Calculated properties

BaGeF₆ [R3̄] / r2SCAN meta-GGA / lowest optical-branch frequency at the BZ center (negative for an imaginary mode) 74.88 cm⁻¹ / orientationally averaged electronic relative permittivity ε_r,∞ 2.130 / n_avg (long-wavelength limit, mean over directions) 1.460 / birefringence (n_e − n_o) 0.001
LiLa₂AuO₂Se₂ [P4̄m2], +0.8% equibiaxial strain in (001) / DFT (PBEsol) / lowest optical-branch frequency at the BZ center (negative for an imaginary mode) 33.84 cm⁻¹